Computed values

According to r2SCAN with half a core hole, an O atom (neighbours Ga at 1.86 Å (which has 4 O), Zn at 1.91 Å (4 O), Zn at 2.10 Å (5 O), Ga at 2.29 Å (5 O); 2.37 Å from the defect) at an O vacancy (charge +2; the missing O was bonded to 2 In, 1 Ga and 1 Zn; nearest metals Ga at 2.2 Å, Zn at 2.4 Å, In at 2.4 Å, In at 3.0 Å and Zn at 3.4 Å) in non-crystalline InGaZnO4 (1 eV broadening, energies calibrated against the measured ZnO peak) (remark: such values missed their lab check; a learned potential made the glass) has an E_onset (O K-edge, σ = 0.25 Mb) of 531.92 eV, an O K-edge absorption centroid position in the 528–548 eV window of 539.07 eV, a location of the 1st of 4 maxima in the O K-edge absorption cross-section of 535.5 eV, a position of the 2nd of 4 oxygen K-edge absorption peaks of 539.4 eV, an oxygen K-edge NEXAFS peak position (3rd peak out of 4) of 541.5 eV and an O K-edge XAS peak position (4th of 4 peaks) of 545.8 eV.

According to LAK with a full core hole on r2SCAN geometries, an O atom (neighbours In at 2.08 Å (which has 5 O), In at 2.14 Å (6 O), In at 2.25 Å (6 O)) in amorphous phase of In-Ga-Zn-O with 10:1:1 cation stoichiometry (no defects, quench #4, broadening = 1 eV, energy calibrated to expt. ZnO peak) (remark: such values missed their lab check; a learned potential made the glass) has an E_onset (O K-edge, σ = 0.25 Mb) of 530.47 eV, an O K-edge absorption centroid position in the 528–548 eV window of 538.27 eV, a location of the 1st of 2 maxima in the O K-edge absorption cross-section of 532.1 eV and a position of the 2nd of 2 oxygen K-edge absorption peaks of 538.7 eV.

At the r2SCAN with a full core hole level, an O atom (neighbours Ga at 1.94 Å (which has 4 O), In at 2.07 Å (4 O), In at 2.19 Å (6 O), In at 2.30 Å (6 O)) in amorphous phase of In-Ga-Zn-O with 3:1:1 cation stoichiometry (no defects, quench #2, broadening = 1 eV, energy calibrated to expt. ZnO peak) (remark: such values missed their lab check; a learned potential made the glass) shows an E_onset (O K-edge, σ = 0.25 Mb) of 532.09 eV, an O K-edge absorption centroid position in the 528–548 eV window of 538.33 eV, a location of the 1st of 2 maxima in the O K-edge absorption cross-section of 534.7 eV and a position of the 2nd of 2 oxygen K-edge absorption peaks of 537.2 eV.

At the r2SCAN with a full core hole level, an O atom (neighbours In at 2.13 Å (which has 6 O), In at 2.15 Å (6 O), In at 2.18 Å (5 O)) in amorphous phase of In-Ga-Zn-O with 3:1:2 cation stoichiometry (no defects, quench #2, broadening = 1 eV, energy calibrated to expt. ZnO peak) (remark: such values missed their lab check; a learned potential made the glass) shows an E_onset (O K-edge, σ = 0.25 Mb) of 530.79 eV, an O K-edge absorption centroid position in the 528–548 eV window of 537.80 eV, a location of the 1st of 3 maxima in the O K-edge absorption cross-section of 533.0 eV, a position of the 2nd of 3 oxygen K-edge absorption peaks of 535.1 eV and an oxygen K-edge NEXAFS peak position (3rd peak out of 3) of 539.0 eV.

At the r2SCAN with half a core hole level, an O atom (neighbours Zn at 1.97 Å (which has 4 O), Zn at 1.97 Å (4 O), In at 2.09 Å (5 O), In at 2.15 Å (5 O)) in amorphous phase of In-Ga-Zn-O with 5:1:6 cation stoichiometry (no defects, quench #2, broadening = 1 eV, energy calibrated to expt. ZnO peak) (remark: such values missed their lab check; a learned potential made the glass) shows an E_onset (O K-edge, σ = 0.25 Mb) of 532.10 eV, an O K-edge absorption centroid position in the 528–548 eV window of 538.61 eV, a location of the 1st of 3 maxima in the O K-edge absorption cross-section of 535.8 eV, a position of the 2nd of 3 oxygen K-edge absorption peaks of 537.7 eV and an oxygen K-edge NEXAFS peak position (3rd peak out of 3) of 546.4 eV.

At the r2SCAN with half a core hole level, an O atom (neighbours Ga at 1.90 Å (which has 5 O), Ga at 2.01 Å (5 O), Ga at 2.07 Å (5 O), In at 2.26 Å (6 O)) in amorphous In-Ga oxide (In:Ga = 1:1) (defect-free, quenched sample 1, 1 eV broadening, energy scale calibrated to ZnO's measured peak) (remark: such values missed their lab check; a learned potential made the glass) shows an E_onset (O K-edge, σ = 0.25 Mb) of 532.52 eV, an O K-edge absorption centroid position in the 528–548 eV window of 539.25 eV, a location of the 1st of 4 maxima in the O K-edge absorption cross-section of 534.6 eV, a position of the 2nd of 4 oxygen K-edge absorption peaks of 538.7 eV, an oxygen K-edge NEXAFS peak position (3rd peak out of 4) of 540.8 eV and an O K-edge XAS peak position (4th of 4 peaks) of 544.0 eV.

At the r2SCAN with half a core hole level, an O atom (neighbours Ga at 1.90 Å (which has 4 O), Zn at 1.97 Å (4 O), Zn at 2.00 Å (4 O), Zn at 2.13 Å (5 O)) in amorphous phase of In-Ga-Zn-O with 2:1:2 cation stoichiometry (no defects, quench #3, broadening = 1 eV, energy calibrated to expt. ZnO peak) (remark: such values missed their lab check; a learned potential made the glass) shows an E_onset (O K-edge, σ = 0.25 Mb) of 532.52 eV, an O K-edge absorption centroid position in the 528–548 eV window of 538.87 eV, a location of the 1st of 2 maxima in the O K-edge absorption cross-section of 535.4 eV and a position of the 2nd of 2 oxygen K-edge absorption peaks of 537.9 eV.

According to r2SCAN with a full core hole, an O atom (neighbours Ga at 1.91 Å (which has 5 O), Zn at 2.00 Å (4 O), In at 2.08 Å (5 O), Zn at 2.27 Å (5 O)) in amorphous phase of In-Ga-Zn-O with 1:2:1 cation stoichiometry (no defects, quench #3, broadening = 1 eV, energy calibrated to expt. ZnO peak) (remark: such values missed their lab check; a learned potential made the glass) has an E_onset (O K-edge, σ = 0.25 Mb) of 532.17 eV, an O K-edge absorption centroid position in the 528–548 eV window of 538.24 eV and an O K-edge XAS peak position (only peak) of 536.8 eV.

According to r2SCAN with a full core hole, an O atom (neighbours Ga at 1.83 Å (which has 4 O), Zn at 1.94 Å (4 O), Ga at 2.07 Å (5 O), In at 2.43 Å (6 O)) in amorphous phase of In-Ga-Zn-O with 1:3:2 cation stoichiometry (no defects, quench #4, broadening = 1 eV, energy calibrated to expt. ZnO peak) (remark: such values missed their lab check; a learned potential made the glass) has an E_onset (O K-edge, σ = 0.25 Mb) of 532.56 eV, an O K-edge absorption centroid position in the 528–548 eV window of 538.59 eV, a location of the 1st of 4 maxima in the O K-edge absorption cross-section of 534.7 eV, a position of the 2nd of 4 oxygen K-edge absorption peaks of 536.3 eV, an oxygen K-edge NEXAFS peak position (3rd peak out of 4) of 542.7 eV and an O K-edge XAS peak position (4th of 4 peaks) of 545.2 eV.

At the r2SCAN with half a core hole level, an O atom (neighbours Ga at 1.83 Å (which has 4 O), Zn at 1.91 Å (4 O), Zn at 1.94 Å (4 O), Zn at 2.50 Å (5 O)) in amorphous In-Ga-Zn oxide (In:Ga:Zn = 1:1:2) (defect-free, quenched sample 1, rearranged to a lower form, 1 eV broadening, energy scale calibrated to ZnO's measured peak) (remark: such values missed their lab check; a learned potential made the glass) shows an E_onset (O K-edge, σ = 0.25 Mb) of 532.57 eV, an O K-edge absorption centroid position in the 528–548 eV window of 538.97 eV, a location of the 1st of 3 maxima in the O K-edge absorption cross-section of 537.7 eV, a position of the 2nd of 3 oxygen K-edge absorption peaks of 543.8 eV and an oxygen K-edge NEXAFS peak position (3rd peak out of 3) of 546.8 eV.

At the LAK with a full core hole on r2SCAN geometries level, an O atom (neighbours Zn at 1.98 Å (which has 5 O), In at 2.02 Å (5 O), In at 2.15 Å (6 O); 3.02 Å from the defect) at an O vacancy (charge 0; the missing O was bonded to 2 In and 1 Ga; nearest metals Ga at 1.6 Å, In at 1.9 Å, In at 2.6 Å, Zn at 2.7 Å and Zn at 2.9 Å) in amorphous In-Ga-Zn oxide (In:Ga:Zn = 2:1:1) (1 eV broadening, energy scale calibrated to ZnO's measured peak) (remark: such values missed their lab check; a learned potential made the glass) shows an E_onset (O K-edge, σ = 0.25 Mb) of 530.45 eV, an O K-edge absorption centroid position in the 528–548 eV window of 538.60 eV, a location of the 1st of 4 maxima in the O K-edge absorption cross-section of 531.6 eV, a position of the 2nd of 4 oxygen K-edge absorption peaks of 533.3 eV, an oxygen K-edge NEXAFS peak position (3rd peak out of 4) of 537.6 eV and an O K-edge XAS peak position (4th of 4 peaks) of 541.3 eV.

According to r2SCAN with a full core hole, an O atom (neighbours In at 2.13 Å (which has 6 O), In at 2.16 Å (6 O), In at 2.16 Å (6 O), In at 2.18 Å (6 O)) in amorphous indium gallium oxide with an atomic In:Ga ratio of 3:1 (no defects, quench #1, broadening = 1 eV, energy calibrated to expt. ZnO peak) (remark: such values missed their lab check; a learned potential made the glass) has an E_onset (O K-edge, σ = 0.25 Mb) of 532.33 eV, an O K-edge absorption centroid position in the 528–548 eV window of 538.23 eV, a location of the 1st of 2 maxima in the O K-edge absorption cross-section of 534.3 eV and a position of the 2nd of 2 oxygen K-edge absorption peaks of 538.5 eV.

According to r2SCAN with a full core hole, an O atom (neighbours Zn at 1.95 Å (which has 3 O), Zn at 1.98 Å (4 O), In at 2.09 Å (5 O), In at 2.13 Å (6 O); 2.78 Å from the defect) at an O vacancy (charge 0; the missing O was bonded to 2 In and 2 Zn; nearest metals Zn at 1.6 Å, In at 2.0 Å, Zn at 2.2 Å, In at 2.6 Å and Zn at 2.7 Å) in amorphous indium zinc oxide with an atomic In:Zn ratio of 1:3 (1 eV broadening, energies calibrated against the measured ZnO peak) (remark: such values missed their lab check; a learned potential made the glass; it may ionize in a larger cell) has an E_onset (O K-edge, σ = 0.25 Mb) of 531.71 eV, an O K-edge absorption centroid position in the 528–548 eV window of 538.76 eV, a location of the 1st of 2 maxima in the O K-edge absorption cross-section of 535.5 eV and a position of the 2nd of 2 oxygen K-edge absorption peaks of 537.9 eV.

According to r2SCAN with a full core hole, an O atom (neighbours In at 2.04 Å (which has 5 O), In at 2.24 Å (5 O), In at 2.26 Å (6 O), In at 2.29 Å (7 O); 2.7 Å from the defect) at an O vacancy (charge 0; the missing O was bonded to 4 In; nearest metals In at 1.6 Å, In at 1.8 Å, In at 2.4 Å, In at 2.5 Å and In at 3.7 Å) in non-crystalline In2O3 (1 eV broadening, energies calibrated against the measured ZnO peak) (remark: such values missed their lab check; a learned potential made the glass) has an E_onset (O K-edge, σ = 0.25 Mb) of 531.08 eV, an O K-edge absorption centroid position in the 528–548 eV window of 538.41 eV, a location of the 1st of 4 maxima in the O K-edge absorption cross-section of 533.3 eV, a position of the 2nd of 4 oxygen K-edge absorption peaks of 538.1 eV, an oxygen K-edge NEXAFS peak position (3rd peak out of 4) of 540.0 eV and an O K-edge XAS peak position (4th of 4 peaks) of 545.4 eV.

At the LAK with a full core hole on r2SCAN geometries level, an O atom (of a hydroxyl; neighbours Ga at 2.00 Å (which has 6 O), In at 2.18 Å (6 O), In at 2.51 Å (6 O); H at 0.993 Å; 0.99 Å from the defect) at interstitial H (charge +1; as a hydroxyl; nearest metals Ga at 2.4 Å, In at 2.6 Å, In at 2.6 Å, In at 2.9 Å and Ga at 3.2 Å) in amorphous In-Ga-Zn oxide (In:Ga:Zn = 4:1:1) (1 eV broadening, energy scale calibrated to ZnO's measured peak) (remark: such values missed their lab check; a learned potential made the glass) shows an E_onset (O K-edge, σ = 0.25 Mb) of 533.65 eV, an O K-edge absorption centroid position in the 528–548 eV window of 539.59 eV, a location of the 1st of 3 maxima in the O K-edge absorption cross-section of 536.1 eV, a position of the 2nd of 3 oxygen K-edge absorption peaks of 538.7 eV and an oxygen K-edge NEXAFS peak position (3rd peak out of 3) of 545.7 eV.

At the r2SCAN with a full core hole level, an O atom (neighbours Ga at 1.84 Å (which has 4 O), Ga at 1.87 Å (4 O), Zn at 2.01 Å (5 O)) in amorphous phase of In-Ga-Zn-O with 1:3:6 cation stoichiometry (no defects, quench #1, broadening = 1 eV, energy calibrated to expt. ZnO peak) (remark: such values missed their lab check; a learned potential made the glass) shows an E_onset (O K-edge, σ = 0.25 Mb) of 532.37 eV, an O K-edge absorption centroid position in the 528–548 eV window of 538.78 eV, a location of the 1st of 4 maxima in the O K-edge absorption cross-section of 534.6 eV, a position of the 2nd of 4 oxygen K-edge absorption peaks of 537.3 eV, an oxygen K-edge NEXAFS peak position (3rd peak out of 4) of 539.6 eV and an O K-edge XAS peak position (4th of 4 peaks) of 543.3 eV.